Calculated properties

| compound | symmetry | theory | result |
|---|---|---|---|
| CaAg5 | F-43m, No. 216 | PBEsol | crystallographic density Dx 8.34 g/cc; signed distance to the hull of all other phases (positive above) 15 meV per atom; density of states at the Fermi level 0.40 per eV per atom |
| Ag3PS4 (silver tetrathiophosphate) | C2, No. 5 | r2SCAN+rVV10 | crystallographic density Dx 4.82 g/cc; cohesive energy Ec 3.41 eV per atom |